Simulation summary

With hybrid DFT (HSE06), we obtain for Ba2La3Si3O12F (space group P63/m) a clamped-ion dielectric permittivity ε(∞) of 3.14, a refraction index of 1.77, a birefringence Δn of 0.005, a reflectance R (hν < Eg) of 0.078 and a clamped-ion polarisability of 31.5 Å³ per formula unit.

Calculations on BTGS (Ba3Ga3TaSi2O14) (space group P321) with DFT (r2SCAN) yield a phonon frequency ω of the mode with the highest Raman intensity of 509 cm⁻¹, a percentage contribution of the strongest mode to the total integrated Raman intensity of 19, an absolute Raman efficiency of the dominant peak of 37 ×10⁻⁹ per cm per sr, a Raman efficiency summed over all modes of 200 ×10⁻⁹ per cm per sr and an average electronic permittivity εel of 3.31.